Simulation summary

Task: estimate the r²SCAN result for an In atom (bonded to 6 O at 2.07 to 2.43 Å) in amorphous In-Ga oxide (In:Ga = 3:1) (defect-free, quenched sample 5) (remark: such values missed their lab check, which had only other elements; a learned potential made the glass).
Answer: quadrupole coupling C_Q of ¹¹⁵In 344 MHz and field-gradient asymmetry η 0.73

Task: estimate the PBEsol ΔSCF on r2SCAN+rVV10 geometries result for a C atom (in C4H9O; bonded to O and 3 C) of reacted tBuOH (split into C4H9O (on Hf) and H (on O)) on pristine monoclinic HfO2(-111) (adsorbate coverage of 0.76 per nm²) (remark: its lab check passed, but had no case like this; other products may be lower).
Answer: core-level C 1s binding energy (from the vacuum level of the adsorbate-free surface, calibrated to one measured line) 291.57 eV

Q: What does r2SCAN+rVV10 give for the reaction O-GaEt2* + O3 → O-GaEt(OOOEt)* (oxidant's insertion; following O-H* + GaEt3 → O-GaEt2* + C2H6; the grafted Ga is bonded to one O and one OH of the surface) on α-cristobalite SiO2(101) with single silanols (one OH per surface Si) at 4.9 per nm² (1.63 nm² simulation cell) (remark: the saddle covers only a later part of the step)?
A: The Ga-O distance at the transition state (a bond that the reaction forms) is 1.88 Å, the C-O distance at the transition state (a bond that the reaction forms) is 2.89 Å, the Ga-C distance at the transition state (a bond that the reaction breaks) is 2.79 Å and the lower bound on the transition state's imaginary frequency is 61 cm-1.

Task: estimate the optB86b-vdW result for a bilayer of GaSe-type Ga2SSe (Se-Ga-Ga-S from the bottom) on HfS2 sliding from AbC AccA to AbC BaaB stacking (stacking order: bottom → top, anions: uppercase, in-plane lattices: strained to match) (remark: not checked against measurements).
Answer: lattice constant 3.648 Å, change in the electrostatic potential step (vacuum above minus below) -69.4 mV and switchable 2D polarization (half the magnitude of the change in the vertical dipole per area) 0.307 pC/m

Task: estimate the r2SCAN+rVV10 result for the short-circuited CoSi2/o-Hf0.5Zr0.5O2/CoSi2 heterostructure (polar Pca2_1 phase, Si-terminated electrodes, all layers (001)-oriented) (8 cation planes thick, ordered alloy, fluorite-type CoSi2 strained to fit the film, abrupt single-domain model, polarization counted from cubic fluorite, with 1/2 F added for each outermost cation at its top interface, polarized toward the top interface, at the interface that the polarization points toward) (remark: not checked against measurements; the electrode is strained by up to 5.1%).
Answer: areal density of contacts from the film's O to the electrode's Si 7.6 per nm², shortest length of contacts from the film's O to the electrode's Si 1.68 Å, mean length of contacts from the film's O to the electrode's Si 1.72 Å, areal density of contacts from the film's Hf to the electrode's Si 11.4 per nm², shortest length of contacts from the film's Hf to the electrode's Si 2.95 Å and mean length of contacts from the film's Hf to the electrode's Si 3.11 Å

Task: estimate the optB88-vdW//rev-vdW-DF2 result for the surface reaction SiHCl3* → SiHCl2* + Cl* on silicon-terminated Mo3Si(110) precovered with 3.7 PF3/nm² (periodic surface cell of 1.35 square nanometres) (remark: the same calculation in rev-vdW-DF2 missed its lab check on clean surfaces' barriers; a lower path, on which other bonds change too, may exist; any barrier to entering the layer is left out).
Answer: energy of the transition state relative to the gas-phase reactant -0.01 eV

Q: What does HSE06 give for the (N_Ge + C_Ge) complex in diamond-cubic germanium (overall spin moment 1 μB when the defect charge is -2, 0 μB when it is -3) (remark: it has rearranged away from the named sites; one charge is never the lowest (negative U); depends on the cell's size; such values missed their lab check)?
A: The emission width at 0 K (hole capture at charge -3) is 0.05 eV.

Q: What does rev-vdW-DF2//r2SCAN+rVV10 give for the etch step (*Si)2SiI2 → the surface without it + SiI2(g) (SiI2 leaving; once the site has reacted with 1 HI) on Si(111), with one H on each top Si atom (1.15 nm² cell) (remark: not checked against measurements; the product is barely a minimum)?
A: The reaction energy (to the adsorbed products, before desorption) is 2.02 eV.

Q: What does r2SCAN+rVV10 give for the band of the antisymmetric Si-N stretch of NH bonded to two Si (mixed with the Si-N stretch of NH2 bonded to Si; 3 modes per cell) on Si2N2O (amorphous surface, NH2: 1.7 nm⁻², OH: 3.4 nm⁻², NH: 3.4 nm⁻²) (slab model with a cell area of 1.2 nm²) (remark: such values missed their lab check in r2SCAN+rVV10; one small patch, and a learned potential made the glass)?
A: The harmonic wavenumber of the band's lowest mode is 875 cm-1, the harmonic wavenumber of the band's highest mode is 923 cm-1, the harmonic wavenumber (as seen by a field normal to the surface) is 916 cm-1 and the harmonic wavenumber (as seen by a field parallel to the surface) is 898 cm-1.

Q: What does r2SCAN-D4//rev-vdW-DF2 give for the sublimation Mg2(C9H21Si2)4(s) → Mg2(C9H21Si2)4(g) (C9H21Si2 has SMILES C[Si](C)(C)C=C[CH-][Si](C)(C)C) (crystalline molecular solid of P21 symmetry, 2 formula units per primitive unit cell) (remark: the same calculation in rev-vdW-DF2 missed its lab check on differences between like compounds)?
A: The static sublimation energy (no vibrations) is 172.8 kJ/mol, the sublimation enthalpy at 298 K (estimated as the static energy minus 2RT) is 167.8 kJ/mol and the D4 dispersion part of the static sublimation energy is 137.1 kJ/mol.

Task: estimate the r²SCAN result for the (H_i + Se_S) complex in 2H-molybdenum disulfide (space group P63/mmc, no. 194) (2H polytype, at the measured lattice, charge -1, Cs symmetry, local vibrational mode: the 3rd highest of 3, a bend or wag of H across its bond to S).
Answer: isotope shift of the harmonic wavenumber (³⁴S in place of ³²S at an S 1.44 Å from the defect's H) -0.4 cm-1

Task: estimate the rev-vdW-DF2 result for Ti(CH2)(CH3)* dissociation into Ti(CH3)* and CH2* on the Si/Ti-terminated Ti5Si3(0001) surface (remark: this method missed its lab check; the program warned about an electronic state).
Answer: activation barrier from the adsorbed reactant 0.05 eV

Q: What does HSE06 (relaxed in HSE06) give for interstitial H in non-crystalline In-Sb oxide of metal ratio In:Sb = 5:1 (averaged over sites) (remark: a learned potential made the glass; not checked against measurements; the RPA puts such levels lower in energy)?
A: The transition level below conduction band (+1/-1, counting only the hydride at -1) is -1.40 eV.

Task: estimate the r2SCAN on r2SCAN+rVV10 geometries result for a W atom (in Cl2OW; bonded to O and 2 Cl, and to 3 Si and 3 Co of the surface) of reacted WOCl4 (split into Cl2OW (on Co and Si), Cl (on Si) and Cl (on Co and Si)) on adsorbate-free CoSi2(111) cut to expose an intact Si-Co-Si sandwich layer (adsorbate coverage of 0.91 per nm²) (remark: other products may be lower).
Answer: Bader charge of W (ground state) 1.22 e, Bader charge of W (with the core hole, counting its charge) 0.64 e and adsorbate's gain of Bader electrons with the core hole (which overstates the charge transfer) 1.47

Q: What does BEEF-vdW on rev-vdW-DF2 geometries give for an ordered monolayer of the carboxylic acid C11H5F17O2 (R-COOH → RCOO* + ½ H2, R = 1H,1H,2H,2H-perfluorodecyl) on Pd(111) (clean surface) (remark: this kind of calculation missed its lab check; r2SCAN+rVV10's magnetism here may be an artefact; at one density or more, without spin, though the layer may be magnetic)?
A: The packing density with the lowest energy per molecule (out of 2.54, 3.05 and 3.81) is 3.05 molecules/nm².

Task: estimate the r2SCAN ΔSCF result for the (Zr_Y + Hf_Y) complex in bixbyite yttrium oxide (charge 0, on the Y site with 6 O at 2.25 to 2.33 Å, atom: O with 1 Hf at 2.02 Å and 2 Y at 2.24 to 2.31 Å, 2.0 Å from the defect) (remark: such values missed their lab check).
Answer: core-level O 1s binding-energy shift (relative to the perfect crystal) -0.17 eV, initial-state part of the O 1s shift (relative to the perfect crystal) -0.01 eV and final-state (screening) part of the O 1s shift (relative to the perfect crystal) -0.16 eV

Q: What does RPBE//r2SCAN+rVV10 give for the reaction RuCp2 → Ru(C5H5)* + C5H5* (dissociative adsorption) on Ta(110) surface, no adsorbates or surface termination groups (1.23 nm² simulation cell) (remark: r2SCAN+rVV10 missed its lab check on barriers; a higher saddle may lie on the way; the saddle covers only a later part of the step; the saddle covers only part of the step)?
A: The reverse barrier is 1.74 eV.

Q: What does HSE06 give for the Mn_Si defect in zinc-blende silicon carbide (3C polytype, charge -1, spin 2, about Cs symmetry, nucleus: C with 3 Si at 1.82 to 1.86 Å and 1 Mn at 2.01 Å, 2.01 Å from the atom with the most spin, mean of 2 alike)?
A: The principal ¹³C hyperfine value (smallest in size) is -7.79 MHz, the principal ¹³C hyperfine value (middle in size) is -9.40 MHz, the principal ¹³C hyperfine value (largest in size) is -12.7 MHz and the core-polarization part of the isotropic ¹³C hyperfine coupling is 1.74 MHz.

Task: estimate the HSE06 result for an added Cl atom (bonded to 2 Zn at 2.22 to 2.33 Å and 1 In at 2.61 Å; 0.7 Å into the amorphous InGaZnO4 from the interface) at an O vacancy with added 2 Cl (charge 0; 1.9 Å into the amorphous InGaZnO4 from the interface) in a stack of amorphous InGaZnO4 capped with amorphous SiO2 (model no. 2) (remark: one small model of the interface; includes a wider rearrangement of the stack).
Answer: intrinsic-atomic-orbital (IAO) charge of Cl (ground state) -0.43 e

Task: estimate the DD-PBE0 on HSE06 geometries result for the (H_i + W_Hf) complex in HZO (space group Pc, no. 7) (polar orthorhombic phase, Hf and Zr in alternate (001) planes, charge +1, spin 1, about C1 symmetry, nucleus: Hf with 7 O at 2.04 to 2.26 Å, 3.48 Å from the atom with the most spin) (remark: hardly checked against measurements for such a metal; the isotropic part lacks core polarization).
Answer: isotropic ¹⁷⁷Hf hyperfine coupling a 6.73 MHz and axial ¹⁷⁷Hf hyperfine coupling b (A∥ = a + 2b) 0.35 MHz

Task: estimate the HSE06 result for Al_Zr near the a-ZrO2/a-Al2O3 interface (interface 1, depth 1.3 Å into a-ZrO2, 7 oxygen neighbors) (remark: one site in one model; this method missed its lab check).
Answer: isotropic O-17 hyperfine coupling of the atom with the most spin (charge state +2) -46.5 MHz

Q: What does LAK on r2SCAN geometries give for an O atom (bonded to 1 Ga and 3 Zn; 3.01 Å from the defect) at an O vacancy (charge +2; the missing O was bonded to 2 Ga and 1 Zn; nearest metals Zn at 2.6 Å, Ga at 2.9 Å, Ga at 3.0 Å, Zn at 3.1 Å and Zn at 3.2 Å) in amorphous In-Ga-Zn oxide (In:Ga:Zn = 1:1:2) (remark: such values missed their lab check; a learned potential made the glass; includes a lasting rearrangement of the glass)?
A: The quadrupole coupling C_Q of ¹⁷O is -2.74 MHz.

Q: What does r2SCAN+rVV10 give for a gain peak (mostly the antisymmetric N-H stretch of hydrogen-bonded NH2 bonded to Si) in the infrared difference spectrum (after less before, reacting groups only, field normal to the surface, 20 cm-1 line width) of the step N-H* + Si(nPr)(OMe)3 → N-Si(nPr)(OMe)2* + MeOH on β-Si3N4(0001) surface terminated with 6.0 NH2 and 6.0 NH per nm² (slab model with a cell area of 1.5 nm²) (remark: such values missed their lab check in r2SCAN+rVV10; the product may have lower forms)?
A: The harmonic wavenumber is 3584 cm-1.

Task: estimate the HSE06 on r2SCAN geometries result for a Zn atom (bonded to 4 O; 3.60 Å from the defect) at an O vacancy (charge 0; the missing O was bonded to 1 Ga and 3 Zn; nearest metals Zn at 1.5 Å, Zn at 1.6 Å, Zn at 1.6 Å, Ga at 2.6 Å and Zn at 3.2 Å) in a-GaZnO (Ga:Zn = 1:5) (remark: such values missed their lab check; a learned potential made the glass).
Answer: quadrupole coupling C_Q of ⁶⁷Zn -16.1 MHz